First-principles data

According to PBEsol+DMFT, Zr2NiSn [No. 11] has a largest lasting moment of a d shell in the paramagnet of 0.069 μB, a largest instantaneous moment of a d shell of 1.063 μB and a mass enhancement of the quasiparticles of 1.078.